Simulation summary

At the r2SCAN level, a Ga atom (bonded to 4 O; 3.01 Å from the defect) at interstitial H (charge +1; as a hydroxyl; nearest metals Ga at 2.4 Å, Zn at 2.5 Å, Ga at 2.7 Å, Ga at 2.8 Å and Zn at 2.8 Å) in amorphous gallium zinc oxide with an atomic Ga:Zn ratio of 2:1 (remark: such values missed their lab check; a learned potential made the glass) shows a ⁷¹Ga quadrupolar coupling constant C_Q of 16.6 MHz and an electric field gradient asymmetry parameter of 0.18.

At the HSE06 on r2SCAN geometries level, a Ga atom (bonded to 5 O at 1.82 to 2.29 Å) in amorphous indium gallium oxide with an atomic In:Ga ratio of 1:2 (quenched sample no. 1, free of defects) (remark: such values missed their lab check; a learned potential made the glass) shows a ⁷¹Ga quadrupolar coupling constant C_Q of 14.8 MHz.

At the LAK on r2SCAN geometries level, a Ga atom (bonded to 4 O at 1.84 to 1.87 Å) in amorphous In-Ga oxide (In:Ga = 1:5) (defect-free, quenched sample 1) (remark: such values missed their lab check; a learned potential made the glass) shows a ⁷¹Ga quadrupolar coupling constant C_Q of -18.5 MHz.

According to HSE06 on r2SCAN geometries, a Ga atom (bonded to 4 O and 1 H; to 4 O without the defect; 1.88 Å from the defect) at interstitial H (charge -1; as H on metal; nearest metals In at 1.7 Å, Ga at 1.9 Å, Ga at 2.9 Å, In at 3.4 Å and In at 3.5 Å) in a-InGaZnO4 (remark: such values missed their lab check; a learned potential made the glass; usually not the lowest form at this charge) has a ⁷¹Ga quadrupolar coupling constant C_Q of 21.4 MHz.